Simulation summary

When a single Mo adatom on W(110) with Ni in a quarter of its top layer is calculated with r2SCAN+rVV10 (remark: the added element's arrangement is assumed), the nearest-neighbour distance to W at the saddle point for the most facile hop is 2.31 Å, the adatom height at the transition state of the easiest hop, relative to the clean surface's outermost atom is 1.86 Å, the net atomic charge from Bader analysis at the saddle of the easiest hop is -0.02 e and the abs(μ_spin) on the adatom (Hirshfeld, easiest-hop saddle) is 0.00 μB.